Calculated properties

When NbVO4 (I4_1md, no. 109) is calculated with r²SCAN+U (remark: has imaginary modes), the most negative phonon frequency is -59 cm^-1 and the ω_max is 820 cm^-1. We ran r²SCAN+rVV10 on BiTaS4 (C2/m) (remark: has imaginary modes) and found that its most negative phonon frequency is -101 cm^-1. We ran r²SCAN+rVV10 on Ag2IrF8 (C2/m) (remark: has imaginary modes) and found that its most negative phonon frequency is -65 cm^-1. We ran r²SCAN on In3AlF6 (Fmmm) (remark: has imaginary modes) and found that its most negative phonon frequency is -84 cm^-1, its ω_max is 606 cm^-1 and its highest zone-center longitudinal optical phonon frequency is 606 cm^-1. We ran r²SCAN+U on AgCoF4 (Cmmm, no. 65) (remark: has imaginary modes) and found that its most negative phonon frequency is -20 cm^-1, its ω_max is 598 cm^-1 and its highest zone-center longitudinal optical phonon frequency is 591 cm^-1. When Te (C2/m, no. 12) is calculated with r²SCAN+rVV10 (remark: has imaginary modes), the most negative phonon frequency is -97 cm^-1 and the ω_max is 158 cm^-1. When PbTe (Pm-3m, no. 221) is calculated with r²SCAN+rVV10 (remark: has imaginary modes), the most negative phonon frequency is -74 cm^-1 and the ω_max is 105 cm^-1. We ran r²SCAN on Na2Ba6Nb2O9(PO4)2 (P-3m1) (remark: has imaginary modes) and found that its most negative phonon frequency is -20 cm^-1, its ω_max is 1139 cm^-1 and its highest zone-center longitudinal optical phonon frequency is 1139 cm^-1. We ran r²SCAN on Sc2GeO5 (C2/c, no. 15) (remark: has imaginary modes) and found that its most negative phonon frequency is -18 cm^-1, its ω_max is 870 cm^-1 and its highest zone-center longitudinal optical phonon frequency is 870 cm^-1. When FeHfF6 (Immm, no. 71) is calculated with r²SCAN+U (remark: has imaginary modes), the most negative phonon frequency is -186 cm^-1 and the ω_max is 665 cm^-1. When Sr2Zn3As2O2 (I4/mmm, no. 139) is calculated with r²SCAN (remark: has imaginary modes), the most negative phonon frequency is -94 cm^-1, the ω_max is 563 cm^-1 and the highest zone-center longitudinal optical phonon frequency is 491 cm^-1. We ran r²SCAN+rVV10 on BaAgScTe2Se (Cmcm, no. 63) (remark: has imaginary modes) and found that its most negative phonon frequency is -14 cm^-1, its ω_max is 237 cm^-1 and its highest zone-center longitudinal optical phonon frequency is 237 cm^-1. We ran r²SCAN on ScInS2 (R3m, no. 160) (remark: has imaginary modes) and found that its most negative phonon frequency is -38 cm^-1, its ω_max is 369 cm^-1 and its highest zone-center longitudinal optical phonon frequency is 369 cm^-1. When Ba3CaP2N6 (P-3m1, no. 164) is calculated with r²SCAN (remark: has imaginary modes), the most negative phonon frequency is -64 cm^-1, the ω_max is 1154 cm^-1 and the highest zone-center longitudinal optical phonon frequency is 1147 cm^-1. When CrP3O9 (C2/c, no. 15) is calculated with r²SCAN+U (remark: has imaginary modes), the most negative phonon frequency is -82 cm^-1 and the ω_max is 1338 cm^-1. We ran r²SCAN+U on ZnCoSnF6 (P312, no. 149) (remark: has imaginary modes) and found that its most negative phonon frequency is -29 cm^-1, its ω_max is 446 cm^-1 and its highest zone-center longitudinal optical phonon frequency is 446 cm^-1. When beta-SnSe (Cmcm, no. 63) is calculated with r²SCAN+rVV10 (remark: has imaginary modes), the most negative phonon frequency is -64 cm^-1, the ω_max is 196 cm^-1 and the highest zone-center longitudinal optical phonon frequency is 195 cm^-1. We ran r²SCAN+U on ZnNi2O3(O2) (C2/m, no. 12) (remark: has imaginary modes) and found that its most negative phonon frequency is -248 cm^-1. We ran r²SCAN+rVV10 on K2SnI4 (Cmmm) (remark: has imaginary modes) and found that its most negative phonon frequency is -11 cm^-1, its ω_max is 149 cm^-1 and its highest zone-center longitudinal optical phonon frequency is 149 cm^-1. When Hg2Ni2SF6 (Fd-3m, no. 227) is calculated with r²SCAN+U (remark: has imaginary modes), the most negative phonon frequency is -23 cm^-1 and the ω_max is 472 cm^-1. When ScCrF6 (Fm-3m) is calculated with r²SCAN+U (remark: has imaginary modes), the most negative phonon frequency is -42 cm^-1, the ω_max is 703 cm^-1 and the highest zone-center longitudinal optical phonon frequency is 703 cm^-1. When Ag5In2F12 (C2/m, no. 12) is calculated with r²SCAN (remark: has imaginary modes), the most negative phonon frequency is -19 cm^-1, the ω_max is 541 cm^-1 and the highest zone-center longitudinal optical phonon frequency is 541 cm^-1. We ran r²SCAN on BaAgZnF6 (C2, no. 5) (remark: has imaginary modes) and found that its most negative phonon frequency is -41 cm^-1, its ω_max is 463 cm^-1 and its highest zone-center longitudinal optical phonon frequency is 462 cm^-1. We ran r²SCAN+rVV10 on Ag2TaF8 (C2/m, no. 12) (remark: has imaginary modes) and found that its most negative phonon frequency is -61 cm^-1. We ran r²SCAN on CaSn(CO3)2 (R-3) (remark: has imaginary modes) and found that its most negative phonon frequency is -97 cm^-1, its ω_max is 1520 cm^-1 and its highest zone-center longitudinal optical phonon frequency is 1520 cm^-1. We ran r²SCAN on BaPdF5 (C2/c, no. 15) (remark: has imaginary modes) and found that its most negative phonon frequency is -14 cm^-1, its ω_max is 604 cm^-1 and its highest zone-center longitudinal optical phonon frequency is 604 cm^-1. We ran r²SCAN on NaLaP2O7 (Pnma) (remark: has imaginary modes) and found that its most negative phonon frequency is -49 cm^-1, its ω_max is 1232 cm^-1 and its highest zone-center longitudinal optical phonon frequency is 1232 cm^-1. We ran r²SCAN on YBi2WO8 (Cmmm) (remark: has imaginary modes) and found that its most negative phonon frequency is -331 cm^-1. When Mn3Fe (Pmmm, no. 47) is calculated with r²SCAN (remark: has imaginary modes), the most negative phonon frequency is -95 cm^-1 and the ω_max is 290 cm^-1. We ran r²SCAN on Zr6NiGa2 (P-62m, no. 189) (remark: has imaginary modes) and found that its most negative phonon frequency is -35 cm^-1 and its ω_max is 229 cm^-1. When La2CuTi3O10 (I-4m2) is calculated with r²SCAN (remark: has imaginary modes), the most negative phonon frequency is -196 cm^-1, the ω_max is 886 cm^-1 and the highest zone-center longitudinal optical phonon frequency is 813 cm^-1. We ran r²SCAN on RbAl(SO4)2 (P-3m1, no. 164) (remark: has imaginary modes) and found that its most negative phonon frequency is -139 cm^-1, its ω_max is 1316 cm^-1 and its highest zone-center longitudinal optical phonon frequency is 1315 cm^-1.